Simulation summary

- CrAsO4 (Cmcm): r2SCAN meta-GGA (remark: not the ground state) density 4.740 g/cm³, mean distance to the nearest neighbour 1.739 Å, lattice constant a 5.385 Å, lattice constant b 8.072 Å, lattice constant c 6.154 Å, mean distance from the As site to its 4 nearest neighbours 1.706 Å